First-principles data

tetragonal SnCaTe2 (P4/mmm), -3% biaxial strain in the (001) plane by r2SCAN meta-GGA -> perpendicular strain ε⊥ along the (001) normal 0.626 %
ThCr2Si2-type Ir2GdSi2, -2% biaxial strain in the (001) plane by GGA-PBEsol -> perpendicular strain ε⊥ along the (001) normal 1.408 %
monoclinic HfCd2O4 (C2/m), +2.25% biaxial strain in the (001) plane by HSE06 hybrid DFT -> perpendicular strain ε⊥ along the (001) normal -0.103 %
MoSi2-type Au2Al (I4/mmm), -0.5% biaxial strain in the (001) plane by r2SCAN meta-GGA -> perpendicular strain ε⊥ along the (001) normal 0.599 %